Computed values

| compound | space group | theory | result |
|---|---|---|---|
| MoLiKCl₆ | Cc, No. 9 | r²SCAN+U+rVV10 | b-axis hole effective mass 4.6 m0; hole effective mass at 6° from [101̄] 5.2 m0; hole effective mass at 31 degrees from the direction perpendicular to the bc plane 7.0 m0 |
| VZr₂NaF₁₁ | C2/m, No. 12 | r²SCAN+U | b-axis hole effective mass 41 m0 |
| Rb2CeCuF8 | P-1 | r²SCAN | valence-band hole effective mass at an angle of 15° to a 11 m0; hole effective mass at 15° from [11̄1̄] 34 m0; hole effective mass at 8° from [111̄] 42 m0 |
| KBiCu2Cl6 | R-3 | r²SCAN+rVV10 | ab-plane hole mass 13 m0 |
| C₂₄H₂₄N₆O₈S₂Zn | P1̄, No. 2 | r²SCAN+rVV10 | hole effective mass at 15° from [101] 1.4 m0; hole effective mass at 27° from [11̄0] 3.4 m0; hole effective mass at 21° from [110] 8.1 m0 |
| Ba4BiAsI2 | P2/m | r²SCAN+rVV10 | b-axis hole effective mass 0.45 m0; [101] hole mass 2.2 m0 |
| CrRbI₃ | C2/c, No. 15 | r²SCAN+U+rVV10 | valence-band hole effective mass at an angle of 3° to a 3.1 m0; b-axis hole effective mass 7.4 m0; hole effective mass at 3° from the normal to the ab plane 14 m0 |
| Cr₂CaSr₄O₆S₂ | P4̄m2, No. 115 | r²SCAN | ab-plane hole mass 2.6 m0 |
| TcCu₂KCl₈ | P1̄, No. 2 | r²SCAN+rVV10 | hole effective mass at 11° from [101̄] 3.6 m0; valence-band hole effective mass at an angle of 19° to a 13 m0; effective mass of holes normal to the (010) plane 35 m0 |
| Sn₂PbRb₂S₄ | C2/m, No. 12 | r²SCAN+rVV10 | b-axis hole effective mass 0.22 m0; hole effective mass along a 1.9 m0; effective mass of holes along c* 10 m0 |
| SnAl₂Ag₂S₆ | C2/m, No. 12 | r²SCAN | b-axis hole effective mass 0.39 m0; hole effective mass at 8 degrees from the direction perpendicular to the bc plane 0.91 m0; effective hole mass along a direction tilted 8° from the c axis 1.6 m0 |
| NaErCl4 | P2/c | r²SCAN+rVV10 | valence-band hole effective mass at an angle of 20° to a 2.3 m0; hole effective mass at 20° from the normal to the ab plane 10 m0; b-axis hole effective mass 17 m0 |
| lithium metathiogermanate | Cmc2₁, No. 36 | r²SCAN | c-axis hole effective mass 0.53 m0; hole effective mass along a 3.2 m0; b-axis hole effective mass 3.5 m0 |
| AlAsS₄ | I4̄, No. 82 | r²SCAN+rVV10 | ab-plane hole mass 1.6 m0; c-axis hole effective mass 1.8 m0 |
| Cd₂SrCs₃F₉ | P3̄m1, No. 164 | r²SCAN | ab-plane hole mass 1.9 m0; c-axis hole effective mass 2.1 m0 |
| C₁₇H₁₁Cl₂CuN₃ | P1̄, No. 2 | r²SCAN+rVV10 | valence-band hole effective mass at an angle of 2° to a 7.4 m0; hole effective mass at 14° from the b axis 46 m0 |